Formula, Space group, System, Functional, Theoretical lowest direct band-gap energy E_dir [eV]
monoclinic ordered In₀.₅Ga₀.₅S₀.₂₅Se₀.₇₅, Pm, "two-dimensional crystal, thickness 1 layer", HSE06+D3, 2.599
monoclinic Al₂MgGeO₆ (001) surface, C2/c, 10.0 Å thick layer, PBEsol, 2.722
Cd2Zn3SSe4, C2, "(100) surface, 13.7 Å film", r2SCAN+D4, 1.266
triclinic ReSeTe, P-1, -, rVV10, 0.859
actinium lanthanum sulfide AcLaS₄, -, "film with its surfaces parallel to the (010) planes, ≈8-Å-thick layer with the outermost Ac substituted by Lu, indices in the ordered crystal's lattice basis", HISS, 2.702
KInTe2, I4/mcm, "(100) surface, 8.6 Å film", MGGAC, 2.494
monoclinic ordered Si₀.₅Sn₀.₅ (100) surface, C2, H-capped slab of thickness 8.5 Å, optB88-vdW, 1.879
γ-PbCsI₃ (010) surface, -, 9.5 Å thick layer, HSE06, 3.585
tetragonal beryllium silver tin sulfide BeAg₂SnS₄ (100) surface, I-4, 5.6 Å thick layer, HISS, 3.272
monoclinic CsSbF₄ (100) surface, C2, 11.3 Å thick layer, r2SCAN+D3(BJ)-ATM, 4.907
hexagonal cesium iridium sulfide CsIrS₂ (11-20) surface, P6₃/mmc, 9.4 Å thick layer, HSE06, 1.404
tetragonal Ag₄SiO₄ (001) surface, P4₂/n, 9.3 Å thick layer, HSE06, 1.481